Crystal & System & Theory & Remark & log10 γ (reaction probability per gas-phase collision with the surface, no blocking by the layer, 300 °C) \\
\hline
conversion of adsorbed HCOOH to adsorbed HCOO plus adsorbed hydrogen on Ru(0001) covered beforehand by 2.9 TMM per nm² & 1.02 nm² cell, tmm: trimethylenemethane & harmonic transition-state theory on optB88-vdW//rev-vdW-DF2 & the same calculation in rev-vdW-DF2 missed its lab check on clean surfaces' barriers; the barrier may be too high, as the path starts above the reactants' lowest state; any barrier to entering the layer is left out & -3.1 \\
dissociation of adsorbed N2H4 into 2 adsorbed NH2 on Ir(211) at a Cp precoverage of 1.6 nm⁻² & 1.82 nm² cell & harmonic transition-state theory on optB88-vdW//rev-vdW-DF2 & the same calculation in rev-vdW-DF2 missed its lab check on clean surfaces' barriers; any barrier to entering the layer is left out & 0.0 \\